Calculated properties

- orthorhombic SrCo₂Ga₅ (space group Immm, orthorhombic), (100)-oriented surface, 7.9 Å thin film: r2SCAN+rVV10 density of states within about 0.2 eV of the Fermi level 0.733 states/eV per atom